{"compound": "bare W(110)", "system": "bis(cyclopentadienyl)dimethylhafnium adsorbed on a full inhibitor layer of trimethoxy(propyl)silane (bound by Si(nPr)(OMe)3 → SiC5H13O2* + CH2O* + ½ H2; 2.0 per nm²), less one molecule per cell,, 1.48 nm² cell", "method": "r2SCAN+rVV10", "remark": "the reference layer relaxed to a lower form", "shortest distance from the molecule's C to the surface's W [Å]": 2.16, "height of the precursor's Hf above the undisturbed layer's top heavy atom [Å]": -0.9, "net Bader charge of the adsorbed molecule [e]": -1.19}